Simulation summary

At the r²SCAN level, BeSe (space group P42/mnm) (+2% uniaxial strain along [001]) shows a lowest optical phonon frequency at Γ (imaginary shown as negative) of 41.09 1/cm, a Tr(κ_L)/3 at 300 K of 37.73 W/(m·K), an in-plane (⊥ c) lattice thermal conductivity at 300 K of 30.75 W/(m·K), a lattice thermal conductivity κ_L along c at 300 K of 51.68 W/(m·K) and an isotropic average of the lattice thermal conductivity tensor at 300 K in the absence of isotopic disorder of 48.69 W/(m·K). At the HSE level, Pb2 Se1 Sn1 Te2 (space group Imm2) shows an E_form of -0.43 eV/atom. At the DD-RSH-CAM level, Bi1 Li2 O6 Ta1 (space group R3) shows a theoretical electronic band gap of 4.28 eV. At the SOGGA level, Ag2 Mg1 S4 Sn1 (space group P-42m) (remark: without LO-TO splitting) shows a highest optical phonon frequency at Γ of 342 1/cm. At the r²SCAN level, Na3H2F (space group I4/mmm) shows a low-frequency dielectric constant of 6.9. According to r²SCAN, Mg2Zn3S4Te (space group R3m) (-1.5% biaxial strain in the (0001) plane) (remark: without LO-TO splitting) has a highest optical phonon frequency at Γ of 408 1/cm. According to GFN1-xTB (tight binding), B3 N2 P1 (space group I-4m2) (at 12 GPa) has a theoretical electronic band gap of 3.24 eV. At the GGA-PBEsol level, wurtzite magnesium telluride (-1% uniaxial strain along [11-20]) shows a ΔE vs. the undeformed cell of 0.336 meV per atom and a uniaxial stress (+ tensile, − compressive) of -0.324 GPa. At the MACE-MPA-0 (machine-learned potential) level, Al1 Cu2 In1 Pt2 Ti2 (space group P-4m2) shows an elastic stiffness constant C44 of 86.33 GPa, a polycrystalline Poisson's ratio ν (Hill average) of 0.366, a longitudinal sound velocity v_l (polycrystalline) of 4.578 km/s, a transverse sound velocity v_t of the polycrystalline aggregate of 2.106 km/s and an elastic Debye temperature θ_D of 284.4 K. According to PBEsol+DMFT, Al2 Fe1 Ir2 Pd1 Ti2 (space group P-4m2) (+1% biaxial strain in the (001) plane) has a maximum PM-phase persistent d-shell moment of 0.700 μB, a largest instantaneous d-shell moment m_inst of 1.798 μB and a quasiparticle mass renormalization of 1.616. At the GGA-PBEsol level, In1 O7 Sb1 Y2 (space group Ama2) shows an orientationally averaged effective hole mass (harmonic average) of 2.136 m_e, an arithmetic mean of the Voigt and Reuss shear moduli of 80.97 GPa, a VRH Young's modulus of 208.4 GPa, a polycrystalline Poisson's ratio ν (Hill average) of 0.287 and a longitudinal sound velocity v_l (polycrystalline) of 6.599 km/s. According to GGA-PBEsol, MnIrGa (space group I4mm) (remark: not the ground state) has a lowest optical phonon frequency at Γ (imaginary shown as negative) of 126.9 1/cm. At the HSE level, Ga4 O7 Sr1 (space group C2/c) (-0.8% uniaxial strain along [001]) shows a theoretical electronic band gap of 4.32 eV. Experimentally, unstrained ZnO (wurtzite, P63mc) has a band gap of 3.37 eV. At the HSE level, wurtzite zinc monoxide (space group P63mc) (+1.6% biaxial strain in the (10-10) plane, other dimensions held) shows a theoretical electronic band gap of 2.23 eV. At the GGA-PBEsol level, ZnSiN2 (zinc silicon nitride) (space group R3m) shows an orientationally averaged effective hole mass (harmonic average) of 0.580 m_e, an arithmetic mean of the Voigt and Reuss shear moduli of 92.95 GPa, a VRH Young's modulus of 239.1 GPa, an elastic stiffness constant C11 of 336.6 GPa and an elastic stiffness constant C12 of 123.2 GPa. According to r²SCAN, B2 Ga1 (space group P6/mmm) has a volume per atom of 9.3 Å³/atom. According to PET-OMat-S (machine-learned potential), Fe1 Nb2 Ti2 V1 (space group C2/m) has a volume per atom of 16.2 Å³/atom. At the DFT-LDA level, Ga1 Ir2 Zn1 (space group P4/mmm) shows an E_form of -0.35 eV/atom. According to vdW-DF-cx, Hf2 S4 Se2 Ti1 (space group P-3m1) (remark: doubtful: it includes the strain energy of another functional's geometry) has an E_form of -1.61 eV/atom. According to PET-MAD-S 1.6 (machine-learned potential), AuInSe2 (space group R3m) has a lowest optical phonon frequency at Γ (imaginary shown as negative) of -36.81 1/cm. At the HSE level, AlB2N3 (space group I-4m2) (+1% biaxial strain in the (001) plane) shows a theoretical minimum direct energy gap of 4.927 eV. According to GGA-PBEsol, Ag3 Cs3 P2 (space group R-3m) has a theoretical electronic band gap of 1.43 eV. At the DFT-LDA level, Ge1 Pb2 S1 Se5 (space group P3m1) (on the lattice of Sn2GeSSe5) shows an electronic DOS in a window of about ±0.2 eV centered on the Fermi energy of 0.590 states/eV per atom. At the CHGNet 0.3.0 (machine-learned potential) level, O12 Pb3 Sr4 Zr1 (space group P-1) (+1.6% biaxial strain in the (010) plane, other dimensions held) shows a ΔE vs. the undeformed cell of 4.742 meV per atom and an average in-plane stress (tensile positive) of 3.025 GPa. According to GGA-PBEsol, Pb5 S1 Se1 Te3 (space group Cm) (remark: doubtful) has an orientationally averaged effective hole mass (harmonic average) of 0.113 m_e. According to GGA-PBEsol, As1 Ga3 In1 P3 (space group R3m) has a volume per atom of 22.0 Å³/atom. At the MACE-MPA-0 (machine-learned potential) level, Ca6 Se3 Te2 (space group C2/m) shows a lowest optical phonon frequency at Γ (imaginary shown as negative) of 51.56 1/cm. At the r²SCAN level, Cu2InAlO4 (space group C2/m) (remark: without LO-TO splitting) shows a highest optical phonon frequency at Γ of 722 1/cm. At the GGA-PBEsol level, Ag1 Cu1 Ir1 (space group P4/nmm) shows a bulk modulus of 200 GPa. At the MS-PBEl level, Ba1 Ga2 (space group Fd-3m) shows an electronic DOS in a window of about ±0.2 eV centered on the Fermi energy of 0.560 states/eV per atom. According to SG4, Hf2ZrRh (space group P4/mmm) (-1.6% uniaxial strain along [110]) (remark: without LO-TO splitting) has a highest optical phonon frequency at Γ of 189 1/cm. According to GGA-PBEsol, Mo2 Nb1 Ru1 (space group F-43m) has an electronic DOS in a window of about ±0.2 eV centered on the Fermi energy of 0.973 states/eV per atom, an arithmetic mean of the Voigt and Reuss shear moduli of 101.6 GPa, a VRH Young's modulus of 270.4 GPa, an elastic stiffness constant C11 of 412.7 GPa, an elastic stiffness constant C12 of 193.5 GPa and an elastic stiffness constant C44 of 96.57 GPa.